Calculated properties

With PET-OMat-S (machine-learned potential), we obtain for ZrIr3B (space group Pm-3m) (remark: without LO-TO splitting) an ω_max(Γ) of 590 cm^-1.

Calculations on Ti2Ni4SnGa (space group P4/mmm) with r²SCAN (remark: without LO-TO splitting) yield an ω_max(Γ) of 274 cm^-1.